Within DFT-r2SCAN, Sr3B2N4 (space group Pm-3m) is found to have an effective LO phonon energy ħω_LO of 45 meV.
Ba2GaSbO (space group P21/m, no. 11) was studied in r2SCAN+rVV10 and r2SCAN, where its effective LO phonon energy ħω_LO equals 22 meV.
Within r2SCAN+rVV10 and r2SCAN, SrSc2Se4 (space group Cmcm) is found to have an effective LO phonon energy ħω_LO of 27 meV.
Within DFT-r2SCAN, β-ZnP2 (space group P21/c) is found to have an effective LO phonon energy ħω_LO of 31 meV.
Within r2SCAN+rVV10 and r2SCAN, K2AgVSe4 (space group Fddd) is found to have an effective LO phonon energy ħω_LO of 17 meV.
Within r2SCAN+rVV10 and r2SCAN, La5InTe8 (space group I-4, no. 82) is found to have an effective LO phonon energy ħω_LO of 18 meV.
Within DFT-r2SCAN, α-cristobalite germania (space group P41212, no. 92) is found to have an effective LO phonon energy ħω_LO of 69 meV.
Within r2SCAN+rVV10 and r2SCAN, Mg2CdSe3 (space group Cc, no. 9) is found to have an effective LO phonon energy ħω_LO of 33 meV.